Q: What does DFT-r2SCAN give for a (100)-oriented surface of TiCd intermetallic in P4/nmm (10.0 Å film) (remark: doubtful: it includes the strain energy of another functional's geometry)?
A: The surface energy per unit area is 1.5 J/m².

Task: estimate the DFT-PBEsol result for the (100) surface of TiGeO4 in Imm2 (5.6 Å film).
Answer: surface energy per unit area 0.2 J/m²

Task: estimate the DFT-PBE result for FePdAs2Se2 (100) in P2_1 (5.8 Å film) (remark: doubtful: it includes the strain energy of another functional's geometry).
Answer: surface energy per unit area 0.8 J/m²

Task: estimate the DFT-PBEsol result for SnGe4STe4 (11-20) in R3m (8.4 Å film).
Answer: surface energy per unit area 0.3 J/m²

Task: estimate the MACE-MPA-0 (machine-learned potential) result for a (110)-oriented surface of NbRu2Al intermetallic in P4/mmm (8.8 Å film).
Answer: surface energy per unit area 2.1 J/m²

Q: What does DFT-PBE give for Si3CGe2 (100) in I-4m2 (3.6 Å film) (remark: doubtful: it includes the strain energy of another functional's geometry)?
A: The surface energy per unit area is 0.8 J/m².

Q: What does PET-MAD-S 1.6 (machine-learned potential) give for a (11-20)-oriented surface of titanium niobium carbide TiNbC in P3m1 (6.1 Å film)?
A: The surface energy per unit area is 3.2 J/m².

Q: What does DFT-r2SCAN give for lead(II) chloride (110) in Fm-3m (12.2 Å film) (remark: doubtful: it includes the strain energy of another functional's geometry)?
A: The surface energy per unit area is 0.2 J/m².

Q: What does DFT (LDA) give for the (100) surface of ScIn3Te4 in I-42m (12.4 Å film)?
A: The surface energy per unit area is 0.3 J/m².

Task: estimate the optB88-vdW result for ordered In0.5Ga0.5As (11-20) in P3m1 (4.2 Å film) (remark: doubtful: it includes the strain energy of another functional's geometry).
Answer: surface energy per unit area 0.5 J/m²

Task: estimate the DFT-PBEsol result for the (110) surface of PtNiCuAl3 in P4mm (6.3 Å film).
Answer: surface energy per unit area 1.3 J/m²

Task: estimate the PET-OMAD-S+D3(BJ) (machine-learned potential) result for ordered In0.4Al0.6As (100) in Imm2 (8.3 Å film).
Answer: surface energy per unit area 0.9 J/m²